{"formula": "Cd4SSe2Te", "sg": "P3m1", "case": "biaxially strained by +1.5% in the (0001) plane", "xc": "DFT-r2SCAN", "strain energy [meV atom⁻¹]": 2.926, "avg. in-plane stress (+ = tension) [GPa]": 1.177}
{"formula": "magnesium tin tantalum oxide MgSnTa2O8", "sg": "Amm2", "xc": "SevenNet-l3i5 (machine-learned potential)", "volume [Å3/atom]": 14}